Computed values

We ran HSE06 on the Si vacancy near the interface of a SiO₂ layer on 4H-SiC(11̄00) (3.7 Å into the 4H-SiC from interface 1, at a site bonded to 4 C) (remark: one site in one model; this method missed its lab check) and found that its vertical level above valence band of 4H-SiC (charge -1 to -2) is 2.73 eV, its relaxation energy after the vertical transition (charge -1 to -2) is 0.45 eV, its vertical level above valence band of 4H-SiC (charge -2 to -1) is 1.89 eV, its relaxation energy after the vertical transition (charge -2 to -1) is 0.39 eV and its mass-weighted displacement ΔQ between the charge states (-1/-2) is 1.2 amu^½ Å.

When a Si vacancy near the interface of Al2O3 on 4H-SiC(0001) (4.0 Å into the 4H-SiC from interface 2, the C face, (000-1), of 4H-SiC against Al2O3, at a site bonded to 4 C) is calculated with HSE06 (remark: one site in one model; a metastable level; the defect moves or rebonds away from this site; this method missed its lab check; includes rebonding), the vertical level above valence band of 4H-SiC (charge +2 to +1) is 1.76 eV, the relaxation energy after the vertical transition (charge +2 to +1) is 0.40 eV, the vertical level above valence band of 4H-SiC (charge +1 to +2) is 0.87 eV, the relaxation energy after the vertical transition (charge +1 to +2) is 0.49 eV and the mass-weighted displacement ΔQ between the charge states (+2/+1) is 2.6 amu^½ Å.